Calculated properties

N12 predicts that Rb4HfTe4(110) (#121) (d_slab = 5.2 Å) has an EA of 1.72 eV.

OFR2 predicts that CoPdPt2Cu10 (#6) has a mean density of states in a window of roughly ±0.4 eV centred on E_F of 0.444 states/eV per atom, a spin polarization near E_F of -23.52 % and a max. atomic spin moment m_s of 1.759 Bohr magnetons.

DFT-r2SCAN gives a neutral niobium antisite on the tantalum site (Nb_Ta) in Ta2Nb4CN5 (#187) (periodic cell with 48 atoms) an average outward relaxation of the first-neighbor shell around the defect of 0.010 Å and a maximum host-atom displacement of 0.013 Å.

DFT-HSE06 predicts that the (100) surface of YMnNiGe2 (I-4m2) (8.0 Å film) has a mean density of states in a window of roughly ±0.2 eV centred on E_F of 0.320 states/eV per atom, a spin polarization near E_F of 31.11 % and a max. atomic spin moment m_s of 4.228 Bohr magnetons.

DFT-HSE06 gives a slab model of the (100) surface of SrAu2Al2 (approximately 9 Å thick, indexed in the ordered unit cell, with Ga on the outermost Al sites) an E_vac − E_F of 3.67 eV.

DFT-r2SCAN predicts that CsCaSbBr6 (#149) has a mean atomic volume of 42.6 A^3/atom.

BEEF-vdW gives Pu4S3OF4 (#121) (remark: doubtful) a mean density of states in a window of roughly ±0.4 eV centred on E_F of 1.366 states/eV per atom and a spin polarization near E_F of 99.99 %.

PET-OMAD-S (machine-learned potential) gives CaLaSe2(001) (#141) (d_slab = 14.8 Å) an E_surf of 0.43 J m-2.

DFT-r2SCAN predicts that palladium at the ruthenium position (Pd_Ru) in RuIr3 (#139) (1 out of 8) (remark: doubtful) has a substitutional energy of 0.54 eV.

DFT-PBEsol predicts that a neutral Rh vacancy in Fe3RhCo2 (P4/mmm) (24-atom cell, from the pure elements) has a defect formation energy of 1.76 eV.

vdW-DF2 predicts that the (10-10) surface of Zr6SiSb2 (P-62m) (13.0 Å film) (remark: doubtful: it includes the strain energy of another functional's geometry) has an E_surf of 1.20 J m-2.

DFT-r2SCAN gives Sn4GeSe5 (#79) an E_form of -0.35 eV atom⁻¹.

DFT-HSE06 gives delta′-SrSiO3 a calculated max. energy gap near E_F of 6.487 eV and a calculated energy gap between occupied and unoccupied states of 6.487 eV.

DFT-PBEsol gives MnRuCoSi(110) (#216) (d_slab = 4.0 Å) an E_vac − E_F of 4.73 eV.

DFT-r2SCAN predicts that zinc at the indium position (Zn_In) in MgCu4In (#216) (1 out of 4) has a substitutional energy of 0.44 eV.

DFT-HSE06 predicts that chlorine at the sulfur position (Cl_S) in MgCdSTe (#24) (1 out of 8) (remark: doubtful: it includes the strain energy of another functional's geometry) has a substitutional energy of 0.89 eV.